Computed values

When HfCs<sub>2</sub>Cl<sub>4</sub>Br<sub>2</sub> (#12) (+2% equibiaxial strain in (100)) is calculated with r²SCAN, the wavenumber of the lowest-lying optical phonon at the Brillouin zone centre (negative if imaginary) is 32.00 cm-1, the direction-averaged optical dielectric constant is 2.887 and the polarization-averaged long-wavelength refractive index is 1.699.
When HgCd4STe4 (R3m) (+1.6% biaxial strain in the (0001) plane) is calculated with MACE-MPA-0 (machine-learned potential), the wavenumber of the lowest-lying optical phonon at the Brillouin zone centre (negative if imaginary) is 18.90 cm-1.
When Ga<sub>2</sub>AlZr<sub>6</sub>N<sub>3</sub> (#12) is calculated with r²SCAN, the wavenumber of the lowest-lying optical phonon at the Brillouin zone centre (negative if imaginary) is 75.35 cm-1.
When Al<sub>5</sub>N<sub>4</sub>Sb (#160) is calculated with PET-MAD-S 1.6 (machine-learned potential), the wavenumber of the lowest-lying optical phonon at the Brillouin zone centre (negative if imaginary) is 43.48 cm-1.
We ran PBEsol on Ni<sub>2</sub>CoCr (#123) (remark: doubtful) and found that its wavenumber of the lowest-lying optical phonon at the Brillouin zone centre (negative if imaginary) is 196.6 cm-1.
When Al<sub>2</sub>CS (#115) is calculated with PBEsol, the wavenumber of the lowest-lying optical phonon at the Brillouin zone centre (negative if imaginary) is 219.5 cm-1, the direction-averaged optical dielectric constant is 7.019, the average κ<sub>L</sub> at 300 K is 77.71 W/m-K, the lattice contribution to the thermal conductivity normal to the c axis at 300 K is 88.22 W/m-K, the κ<sub>L</sub> along the c axis at 300 K is 56.71 W/m-K and the κ<sub>l</sub>,avg (300 K, no isotope scattering) is 79.39 W/m-K.
When Zn<sub>3</sub>BeSeTe<sub>3</sub> (#38) is calculated with PET-MAD-S 1.6 (machine-learned potential), the wavenumber of the lowest-lying optical phonon at the Brillouin zone centre (negative if imaginary) is 48.51 cm-1, the average κ<sub>L</sub> at 300 K is 14.78 W/m-K and the κ<sub>l</sub>,avg (300 K, no isotope scattering) is 15.58 W/m-K.
We ran PET-OMat-S (machine-learned potential) on VInO<sub>4</sub>-III ([010], [001] shear strain component = +2.25%) and found that its wavenumber of the lowest-lying optical phonon at the Brillouin zone centre (negative if imaginary) is 101.1 cm-1.